At the r2SCAN, of the electrons alone, at long wavelengths level, Sm$_3$NbO$_7$ (space group Ama2) shows a refractive index n of 2.128 and a birefringence Δn of 0.042.

At the Boltzmann equation in PET-MAD, on a structure that the potential relaxed and DFT didn't level, CaBeF$_4$ (calcium tetrafluoroberyllate) (space group I4$_1$/a) (temperature: 300) shows a mean LTC at 300 K (phonon Boltzmann equation, machine-learned force field) of 5.15 W/(m K), a κ$_{ph}$ at 300 K along the most thermally conductive direction, from the BTE using a machine learning potential (MLP) of 5.85 W/(m K), a lowest principal lattice thermal conductivity (LTC) at 300 K from a phonon BTE calculation with a machine learning potential (MLP) of 3.75 W/(m K), a ratio of largest to smallest principal lattice thermal conductivity at 300 K from the phonon Boltzmann equation with a machine-learnt potential of 1.56, an average isotopically pure lattice thermal conductivity at 300 K (BTE, machine-learning potential) of 5.16 W/(m K) and an average phonon linewidth-to-frequency ratio at 300 K from the Boltzmann transport equation with a machine-learned interatomic potential of 2.1 %.